{"compound": "orthorhombic Hf3N4Ta", "space_group": "Pmm2", "method": "DFT (r2SCAN)", "D(E) averaged from about 0.4 eV below to about 0.4 eV above E_F [states/eV per atom]": 0.310}